DFT results

(100) 180° DW in polar Pca21-phase ZrO2, tetragonal displacement pattern conserved, polar layers translated by 1/2 unit cell, (εa, εb) = (0%, -1.5%) perpendicular to P; DFT (r2SCAN) (remark: not checked against measurements); wall energy: 382.8 mJ/m²; barrier for the whole wall to move one step (with oxygen staying in its cation tetrahedron): 7.5 mJ/m²; change in polarization across the wall (with oxygen staying in its cation tetrahedron): 109.1 μC/cm²